DFT results

Within DFT (PBEsol), CaZn$_{5}$O$_{6}$ in P31m, trigonal is found to have a lowest ω$_{opt}$(Γ) (< 0 if imaginary) of 93.71 cm⁻¹. Within BEEF-vdW, HfSn$_{2}$Se$_{6}$ in R$\bar{3}$, rhombohedral (+3.6% uniaxial strain along [11-20], other dimensions held) is found to have a total energy per atom referenced to zero strain of 8.604 meV per atom and a longitudinal stress in uniaxial tension (+) or compression (−) of 2.515 GPa. Tl$_{2}$TeCl$_{2}$Br$_{4}$ in I4/m, tetragonal was studied in vdW-DF-C09 (remark: without LO-TO splitting), where its highest optical phonon frequency at Γ equals 260 cm⁻¹. MgHg$_{5}$SSe$_{5}$ in Cm, monoclinic was studied in DFT (PBEsol), where its density of states within about 0.4 eV of the Fermi energy equals 0.102 states/eV per atom. Ba$_{6}$HfO$_{8}$ in Fm$\bar{3}$m, cubic (at 2 GPa) was studied in HSE06 hybrid DFT, where its theoretical direct band gap equals 3.881 eV. Within r2SCAN meta-GGA, Pb$_{2}$CdS$_{3}$ in Immm, orthorhombic (+4.5% biaxial strain in the (001) plane) is found to have a d$_{max}$ from Cd to its first coordination shell of 3.081 Å and an out-of-plane strain normal to (001) of -3.147 %. YPt2Li in I4/mmm was studied in DFT (PBEsol), where its single-crystal elastic constant C13 equals 109.2 GPa, its single-crystal elastic constant C33 equals 169.8 GPa, its single-crystal elastic constant C44 equals 41.73 GPa, its unscreened plasma energy averaged over polarisation directions equals 5.582 eV, its intraband plasma energy for polarisation parallel to the basal plane equals 5.882 eV and its bare c-axis plasma frequency ω$_{p}$,c equals 4.928 eV. Within r2SCAN meta-GGA, Mg$_{3}$Cd$_{2}$Se$_{5}$ in I$\bar{4}$m2, tetragonal is found to have a theoretical bandgap energy of 2.07 eV. In$_{5}$Ga$_{2}$P$_{5}$As$_{2}$ in R3m, rhombohedral (-0.75% biaxial strain in the (0001) plane) was studied in PET-MAD-S 1.6 (machine-learned potential), where its volume equals 24.6 A^3/atom. MgScPt in I4mm, tetragonal was studied in HSE06 hybrid DFT, where its lowest ω$_{opt}$(Γ) (< 0 if imaginary) equals 142.2 cm⁻¹. ScZr$_{2}$MgN in P4/mmm, tetragonal (+0.8% biaxial strain in the (001) plane) was studied in PET-OMat-S (machine-learned potential) (remark: without LO-TO splitting), where its highest optical phonon frequency at Γ equals 514 cm⁻¹. MgAl$_{2}$SnO$_{6}$ in R3, rhombohedral (+1% biaxial strain in the (0001) plane) was studied in PBE0-1/3, where its theoretical bandgap energy equals 6.57 eV. HfCoP in P-6m2 was studied in HISS+SOC, where its volume equals 13.9 A^3/atom. Within r2SCAN50, TeSe$_{3}$O in P1, triclinic (+2% biaxial strain in the (010) plane) is found to have a theoretical bandgap energy of 4.46 eV. Within SG4, TiVMoPt in F-43m is found to have a volume of 14.5 A^3/atom. Within HSE06 hybrid DFT, La$_{4}$In$_{4}$SeS in C2/m, monoclinic is found to have a volume of 28.5 A^3/atom. Sc$_{2}$N in R$\bar{3}$m, rhombohedral was studied in mBEEF, where its density of states within about 0.2 eV of the Fermi energy equals 0.674 states/eV per atom and its average Fermi velocity equals 2.892 10⁵ m/s. TiWPtCu in Pmmm was studied in DFT (PBEsol) (remark: without LO-TO splitting), where its highest optical phonon frequency at Γ equals 287 cm⁻¹. Within DFT (PBEsol), beta-PtAl (remark: without LO-TO splitting) is found to have a highest optical phonon frequency at Γ of 224 cm⁻¹. Hg$_{3}$Te$_{2}$Cl$_{2}$ in I2$_{1}$3, cubic was studied in PET-MAD-S 1.6 (machine-learned potential), where its E$_{form}$ equals -0.54 eV/atom. Within TASK, Ge$_{3}$Sn$_{2}$SeTe$_{4}$ in I4mm, tetragonal (remark: doubtful: the gap is so narrow that the bands may be inverted) is found to have a hole conductivity effective mass (directional harmonic mean) of 0.094 mₑ. Within r2SCAN meta-GGA, GaAlNP in R3m, rhombohedral is found to have a length of lattice vector a of 3.519 Å, a c lattice constant of 17.36 Å, a mass density of 3.792 g/cm³, an average nearest-neighbor distance ⟨d$_{NN}$⟩ of 2.033 Å, a shortest Ga nearest-neighbour distance of 2.117 Å and a d$_{max}$ from Ga to its first coordination shell of 2.323 Å. Within DFT-LDA, V$_{2}$W in I4/mmm, tetragonal is found to have a volume of 13.4 A^3/atom. NbRu$_{2}$Pt in P4/mmm, tetragonal was studied in PET-MAD-S 1.6 (machine-learned potential), where its G$_{VRH}$ equals 146.9 GPa, its Young's modulus E in the Hill approximation equals 368.7 GPa, its single-crystal elastic constant C11 equals 391.5 GPa, its single-crystal elastic constant C12 equals 172.4 GPa, its single-crystal elastic constant C13 equals 189.1 GPa and its single-crystal elastic constant C33 equals 369.7 GPa.